r²SCAN predicts that the GaHfRu (10-10) surface (space group P-62m) (d_slab = 18.2 Å) has a work function of 4.38 eV.
vdW-DF-C09 predicts that the (110) surface of TiV2Ir (space group Ama2) (3.9 Å film) has a work function of 3.32 eV.
r²SCAN gives the Cr_Mo defect (next to 4 S and 2 Se) in Mo2S3Se5V2 (space group Pm) (1-in-4 replacement) (remark: doubtful: the cells may be in different spin or electronic states, so their differences needn't come from the stated change) a density of states N(E) averaged over approximately E_F ± 0.4 eV of 0.365 states/eV per atom and a total spin magnetic moment of the cell of 3.3 Bohr magnetons.
r²SCAN predicts that the Mn3N (11-20) surface (space group P-6m2) (d_slab = 5.1 Å) (remark: doubtful) has a work function of 3.62 eV.